C54 TiSi2(001) / 4 atomic planes of hcp Ti(0001) / bcc Mo(110) junction, bottom → top, 7:19:21 in-plane cells, strain ε_max = 2.9%, twist between close-packed rows θ_12 = 11° and θ_23 = 0°, a < b < c by LDA + Landauer transport (remark: the same calculation in r2SCAN missed its lab check on sharp joins of pure metals; an idealized interface; its magnetic state is unsure; a lower structure may exist) => area-specific resistance 3.90 fΩ m², mode-averaged reflection probability of electrons injected from the bottom TiSi2 electrode 63.4 %, electron reflection coefficient R (mean), top Mo side incidence 84.6 %, Landauer conductance per unit area 0.1898 ×10¹⁵ S/m²
Σ9(221)[1-10] STGB in an fcc gold bicrystal by PBEsol + Landauer transport (remark: the same calculation in r2SCAN missed its lab check) => area-specific resistance 0.357 fΩ m², average reflection probability R 23.7 %, Landauer conductance per unit area 0.6644 ×10¹⁵ S/m²